Simulation summary

## cobalt platinum fluoride (CoPtF6) [R-3], (10-10)-oriented surface, thickness t = 4.3 Å
r2SCAN results
γ_surf: 0.68 J/m^2

## iron palladium antimonide (Fe2Pd8Sb) [C2/m], (001)-oriented surface, thickness t = 11.8 Å
PBEsol results
electronic density of states near the Fermi level (within about 0.2 eV): 0.713 states/eV per atom
spin polarisation near the Fermi level: -45.17 %
highest spin magnetic moment among all atomic sites: 3.362 μB

## barium iron rhodium phosphide (BaFeRhP2) [I-4m2]
HSE06 results
electronic density of states near the Fermi level (within about 0.4 eV): 0.294 states/eV per atom

## tin germanide (Sn3Ge4) [P-1], neutral Sn interstitial (Sn_i), Ge-rich environment, 28 atoms per supercell
HSE06 results
remark: doubtful: it includes the strain energy of another functional's geometry
formation enthalpy: 2.77 eV

## hafnium titanium nitride (Hf2TiN) [Immm]
PET-MAD-S 1.6 (machine-learned potential) results
mean atomic volume: 16.2 A^3/atom

## Mo-Pd compound MoPd5 [Cmmm], (010)-oriented surface, thickness t = 11.6 Å
MS-B86bl results
electronic density of states near the Fermi level (within about 0.2 eV): 0.891 states/eV per atom

## beta1-Cu3Al [Fm-3m], Hg substituting for Al, 1 in 8
r2SCAN+SOC results
electronic density of states near the Fermi level (within about 0.4 eV): 0.261 states/eV per atom

## Ba-Rh-Al compound BaRhAl6 [P4/mmm], neutral Rh-on-Al antisite defect (RhAl) (next to 5 Al), supercell of 32 atoms
r2SCAN results
electronic density of states near the Fermi level (within about 0.4 eV): 0.426 states/eV per atom

## gold copper silicide (Au2Cu8Si), thin film exposing the (100) face, ~13 Å thick, indexed on the ordered crystal's axes, outermost Au replaced by Ag
WC results
remark: doubtful
electronic density of states near the Fermi level (within about 0.2 eV): 0.278 states/eV per atom

## Ti2V3Si4 [P21/c]
vdW-DF3-opt2 results
electronic density of states near the Fermi level (within about 0.4 eV): 0.551 states/eV per atom

## sodium aluminum selenide (NaAlSe2) [I-42d], (110)-oriented surface, thickness t = 11.7 Å
MVS results
valence band maximum below the vacuum level: 6.07 eV

## Pb4Sn4Se2Te3S3 [C2/m]
PBEsol results
Debye characteristic temperature from elastic data: 219.6 K

## NbRu2NiAl2 [Amm2]
r2SCAN results
electronic density of states near the Fermi level (within about 0.2 eV): 0.601 states/eV per atom

## Co2Pt, (110) film, about 7 Å thick ({100} on the underlying cubic axes), with Rh for the outermost Co
PBEsol+SOC results
electronic density of states near the Fermi level (within about 0.2 eV): 1.462 states/eV per atom
highest spin magnetic moment among all atomic sites: 1.801 μB
maximum absolute m_orb over all atomic sites: 0.068 μB

## magnesium copper phosphide (MgCuP) [F-43m], (110)-oriented surface, thickness t = 10.2 Å
HSE06 results
calculated smallest direct gap: 1.100 eV

## TiCo4Au [F-43m], Ag substituting for Au, 1 in 4
r2SCAN results
remark: doubtful
electronic density of states near the Fermi level (within about 0.4 eV): 0.937 states/eV per atom
spin polarisation near the Fermi level: -52.39 %
net spin magnetisation per cell: 22.63 μB
highest spin magnetic moment among all atomic sites: 1.773 μB

## W2Fe3Si [P63/mmc], Hf substituting for W, 25% Hf
PBEsol results
a-axis length: 4.741 Å
cell length c: 7.654 Å
average distance from the impurity site to the 16 nearest atoms: 2.819 Å
relative change in volume per atom: 3.175 %

## LaYScAlO6 [R3]
vdW-DF-cx results
formation energy per atom: -3.63 eV/atom

## Pb2HfRuO6 [I4/m], (100) surface, 5.6 Å film
HSE06 results
remark: doubtful: the run may have ended in a false, metastable or unconverged electronic or spin state
calculated E_gap: 1.99 eV

## magnesium cadmium oxide (MgCd2O3) [Cc], (010)-oriented surface, thickness t = 5.2 Å
HSE06 results
average nearest-neighbor distance: 1.959 Å
slab thickness between the outermost nuclei: 3.531 Å
minimum distance between any two atoms: 1.872 Å

## Hf2Se3 [P21/m], (100) surface, 12.7 Å film
r2SCAN results
remark: doubtful
electronic density of states near the Fermi level (within about 0.2 eV): 0.158 states/eV per atom

## yttrium hafnium phosphide (YHfP2) [R-3m], (11-20)-oriented surface, thickness t = 5.7 Å
HISS+SOC results
remark: doubtful: it includes the strain energy of another functional's geometry
γ_surf: 1.72 J/m^2

## Ca-Pd-Pt-In compound Ca2PdPtIn12 [I4/mmm]
r2SCAN results
remark: doubtful: the k-mesh, or the interpolation on it, may be too coarse
a-axis length: 6.537 Å
cell length c: 19.02 Å

## AlSiP3(100) slab [Pnma], thickness t = 11.7 Å
SCAN results
remark: doubtful: the cells may differ in a second way, such as a distortion that only some of them made, so their differences needn't come from the stated change
EA: 5.03 eV